Computed values

[r2SCAN meta-GGA] Si-substituted cubic BN (F-43m) ([Si] = 5.3×10²¹ cm⁻³, 6.25% of N sites), periodic dopant array, charge state q = 0, cell fixed to the undoped r2SCAN lattice, local symmetry -43m, no SOC (remark: not checked against measurements; another form is close in energy, and other methods may prefer it; its carriers are neither clearly free nor bound; the valence band edge is ill-defined): calculated mean energy of the majority-spin Si p level in the gap relative to the VBM = 1.15 eV, calculated minimum energy of the majority-spin Si p impurity band in the band gap, measured from the valence-band edge = 0.87 eV, calculated highest energy of the majority-spin Si p-like gap state above the top of the valence band = 1.44 eV, occupied fraction of the majority-spin Si p-derived defect level in the energy gap = 100 %, fraction of the majority-spin Si p in-gap state localized on Si = 27 %